DFT results

Within RPBE, F diffusion along the coherent interface of W(001) with TiN(001) (1:1 coincidence cell, rotation angle 0°, TiN strained by 5.9% and 5.9%) (remark: the same calculation in r2SCAN missed its lab check; an idealized interface; metastable, as the host can rebuild around the defect) is found to have a relative stability of the F interstitial (energy above the lowest-energy F state there) of 0.00 eV.